DFT results

formation of the O⁺ fragment ion from gaseous SeOF₂⁺ by neutral loss of SeF₂
functional: ωB97M-V//ωB97X-D3(BJ)
remark: not checked against measurements
E_diss at 0 K: 6.40 eV

formation of the I⁺ fragment ion from gaseous CHFClI⁺ by neutral loss of CHFCl
functional: ωB97M-V//ωB97X-D3(BJ)
remark: not checked against measurements
E_diss at 0 K: 2.49 eV

the gas-phase dissociation FeI(CO)4⁻ → Fe(CO)4⁻ + I
functional: ωB97M-V//ωB97X-D3(BJ)
remark: not checked against measurements; the double hybrid and the other functionals disagree
E_diss at 0 K: 2.65 eV

gas-phase dissociation Co(tBu-dad)⁻ → Co + tBu-dad⁻, tBu-dad: 1,4-di-tert-butyl-1,4-diazabutadiene
functional: ωB97M-V//ωB97X-D3(BJ)
remark: not checked against measurements; a ground state's spin is unsure
E_diss at 0 K: 2.73 eV